Within hybrid DFT (HSE06), the La_Hf-In_Hf complex in monoclinic HfO2 (charge -1, spin 1/2, about C1 symmetry, nucleus: Hf with 7 O at 2.03 to 2.31 Å, 2.16 Å from the atom with the most spin) (remark: this charge is never the stable one; the isotropic part lacks core polarization) is found to have a ¹⁷⁷Hf HFC principal value A_ii (lowest in magnitude) of 1.40 MHz, an intermediate-magnitude principal value of the ¹⁷⁷Hf hyperfine tensor of -3.93 MHz and a largest-magnitude principal value of the ¹⁷⁷Hf hyperfine tensor of -4.24 MHz.

Within TASK on r2SCAN+rVV10 geometries, the short-circuited Ru/wz-AlN/Ru heterostructure with all layers (0001)-oriented (8 cation planes thick, hcp Ru strained to fit the film, abrupt single-domain model, with 1 N added for each outermost cation at its top interface, at the bottom electrode) (remark: the same calculation in r2SCAN+rVV10 missed its lab check; includes any change in the interface's bonding) is found to have a change in the interfacial barrier E_C − E_F on ferroelectric switching (P away from minus toward the electrode) of -0.05 eV.

A C atom (bonded to H and C, and to Si and Ti of the surface; one of 2 alike) of intact adsorbed C2H2 on bare C54-TiSi2(001) (coverage 0.64 per nm²) was studied in r2SCAN ΔSCF on r2SCAN+rVV10 geometries (remark: its lab check passed, but had no case like this; the thin slab distorts; the surface is metastable, as it has a lower form), where its C 1s binding energy (referenced to the Fermi level, calibrated to one measured line) equals 283.04 eV.

Within hybrid DFT (HSE06), O vacancy with added N near the amorphous Al2O3/amorphous InGa3Zn2O8 interface (distance from interface 2 into the amorphous Al2O3: 0.4 Å) (remark: one site in one model; includes a wider rearrangement of the stack; a lower structure may be missing; the defect moves or rebonds away from this site; an unsure charge correction; not checked against measurements) is found to have a reaction energy for defect passivation using N2 molecules as source or sink of atoms, Fermi level at the middle of the amorphous InGa3Zn2O8 band gap (exothermic negative) of 0.40 eV and an E_reaction (passivation by NH3, −3/2 H2) at E_F = E_midgap of a-InGa3Zn2O8, negative for exothermic of 1.52 eV.

An O atom (bonded to 1 In, 1 Ga and 1 Zn; 2.75 Å from the defect) at an O vacancy (charge 0; the missing O was bonded to 2 In, 1 Ga and 1 Zn; nearest metals Zn at 1.7 Å, Ga at 1.7 Å, In at 2.4 Å, In at 2.4 Å and Ga at 3.3 Å) in amorphous oxide with a metal composition of In:Ga:Zn = 4:1:1 was studied in HSE06 on r2SCAN geometries (remark: such values missed their lab check; a learned potential made the glass), where its ¹⁷O quadrupole coupling C_Q (eQV_zz/h) equals 5.99 MHz.

An O atom (bonded to 3 In at 2.05 to 2.17 Å) in In2O3 in the amorphous phase (quenched, defect-free, sample ID 5) was studied in LAK on r2SCAN geometries (remark: such values missed their lab check; a learned potential made the glass), where its ¹⁷O quadrupole coupling C_Q (eQV_zz/h) equals 4.84 MHz.

Within rev-vdW-DF2, a bilayer of α-In2Se3-type Al2Te3 (fourfold side down) sliding from AbBcA BcCaB to AbBcA CaAbC stacking (bottom-up stacking notation, uppercase anions) (remark: not checked against measurements; rough, as the gap is nearly or fully closed; sensitive to the choice of valence shells) is found to have an interlayer binding energy (in AbBcA BcCaB stacking) of 17.54 meV/Å² and a peak interlayer shear stress (out of AbBcA BcCaB stacking) of 353 MPa.

Within r2SCAN+rVV10//rev-vdW-DF2, MoOCl3 on the (110) surface of molybdenum precovered with 10.7 oxygen atoms per nm² (slab cell with a surface area of 1.12 nm²) (remark: the same calculation in rev-vdW-DF2 missed its lab check on clean surfaces; the layer rearranges into a higher form than its reference, and a lower one may exist; an adsorbed state may be short-lived; it may split as it lands; a ligand has nearly left the adsorbed molecule; the layer has a lower arrangement that the search missed) is found to have a surface binding energy of the adsorbate, E_b (negative if bound) of -3.55 eV and an adsorption energy difference from the bare surface (positive if weaker) of 2.27 eV.